Computed values

At the DFT-PBEsol level, hexagonal niobium molybdenum nitride NbMo3N4 (P-6m2) shows a formation energy of -0.77 eV per atom.
According to DFT (LDA), trigonal Ge2V2O5 (P-3m1) (remark: doubtful: it includes the strain energy of another functional's geometry) has a formation energy of -1.81 eV per atom.